First-principles data

When tetragonal U2AsPS2 (P4/nmm) (periodic 1/1 multilayer) is calculated with PET-OMat-S (machine-learned potential), the single-crystal elastic constant C44 is 62.27 GPa, the Poisson's ratio (Hill) is 0.233, the aggregate compressional wave velocity VP is 4.325 km/s, the shear sound speed (polycrystalline) is 2.551 km/s and the Debye temperature from elastic wave velocities is 313.9 K.

We ran GFN1-xTB (tight binding) on 3R-tungsten(IV) selenide (remark: doubtful: it relaxed to a cell whose proportions differ from the given one's by over 8%) and found that its single-crystal elastic constant C44 is 17.95 GPa and its Poisson's ratio (Hill) is 0.206.

When Sr4SbBiO (I4mm) is calculated with MACE-MPA-0 (machine-learned potential), the single-crystal elastic constant C44 is 20.88 GPa, the highest Γ-point phonon frequency of the simulation cell is 248.9 cm⁻¹, the Poisson's ratio (Hill) is 0.243, the aggregate compressional wave velocity VP is 3.713 km/s, the shear sound speed (polycrystalline) is 2.165 km/s and the Debye temperature from elastic wave velocities is 226.2 K.

When LaMnGa (P4/nmm) is calculated with SevenNet-l3i5 (machine-learned potential), the single-crystal elastic constant C44 is 14.95 GPa, the highest Γ-point phonon frequency of the simulation cell is 198.3 cm⁻¹, the Poisson's ratio (Hill) is 0.362, the aggregate compressional wave velocity VP is 3.068 km/s, the shear sound speed (polycrystalline) is 1.425 km/s and the Debye temperature from elastic wave velocities is 168.6 K.